## BaTi2F10 [C2/c], Nb on Ti's site
r2SCAN with HSE06 band edges results
remark: further charges may be stable
unpaired electrons (charge +1): 0.00
unpaired electrons (charge 0): 1

## SrSb₂F₁₂ [P1̄, no. 2], Sb-site Cr (CrSb)
r2SCAN+rVV10 with HSE06 band edges results
unpaired electrons (charge +1): 0.00
unpaired electrons (charge 0): 1
unpaired electrons (charge -1): 2
unpaired electrons (charge -2): 3